We ran r2SCAN + Boltzmann transport with a constant mean free path on Pd3Te2 [Cmcm] (r2SCAN structure, axes a < c < b) (remark: this method missed its lab check; so anisotropic that a polycrystal's value can lie far from the mean) and found that its Hall carrier density at 295 K from the absolute value of the average Hall coefficient is 3.68 ×10²² cm⁻³ and its ratio of Hall mobility to mean free path (in nm) at 295 K is 1.31 cm² V⁻¹ s⁻¹.

When tetragonal Ge3 Mo5 [I4/mcm] (r2SCAN lattice parameters and atomic positions) is calculated with r2SCAN+SOC + Boltzmann transport with a constant mean free path (remark: the same calculation in r2SCAN missed its lab check), the Hall carrier density at 295 K from the absolute value of the average Hall coefficient is 1.93 ×10²² cm⁻³ and the ratio of Hall mobility to mean free path (in nm) at 295 K is 1.88 cm² V⁻¹ s⁻¹.

We ran r2SCAN + Boltzmann transport with a constant mean free path on beta-brass (CuZn) (r2SCAN lattice parameters and atomic positions) (remark: this method missed its lab check) and found that its Hall carrier density at 295 K from the absolute value of the average Hall coefficient is 13.9 ×10²² cm⁻³ and its ratio of Hall mobility to mean free path (in nm) at 295 K is 0.628 cm² V⁻¹ s⁻¹.

We ran r2SCAN + Boltzmann transport with a constant mean free path on tetragonal C3 La2 Ni5 [P4/mbm] (r2SCAN lattice parameters and atomic positions) (remark: this method missed its lab check) and found that its Hall carrier density at 295 K from the absolute value of the average Hall coefficient is 0.178 ×10²² cm⁻³ and its ratio of Hall mobility to mean free path (in nm) at 295 K is 4.52 cm² V⁻¹ s⁻¹.